parallel-plate capacitor of wurtzite-type Al0.67Sc0.33N(0001) with both Mo(110) plates grounded, 8 cation planes thick, ordered alloy with zigzag chains of the rarer cation, bcc Mo strained to fit the film, single domain, with 1/3 O added for each outermost cation at its top interface, polarized toward the top interface, at the interface that the polarization points away from by r²SCAN+rVV10 (remark: not checked against measurements; an interface reacted) => number of contacts per unit area between film Sc and electrode Mo atoms 15.7 per nm², d_min(Sc_film–Mo_electrode) 2.74 angstrom, average Sc(film)–Mo(electrode) bond length 3.28 angstrom